Simulation summary

The reaction O-H* + InMe2(dmp) → O-InMe(dmp)* + CH4 (first ligand exchange; dmp = 3-dimethylaminopropyl) on α-cristobalite SiO2(101) with 4.9 single silanols per nm² (1.63 nm² cell) was studied in r²SCAN+rVV10, where its vibrational zero-point contribution to the energy barrier from the adsorbed state equals -0.11 eV, its zero-point vibrational energy (ZPVE) correction to the transition state energy with respect to the isolated reactants equals -0.09 eV, its zero-point energy correction to the adsorption energy before reaction equals 0.03 eV and its ZPE correction to the reaction energy from separated reactants to separated products equals 0.00 eV.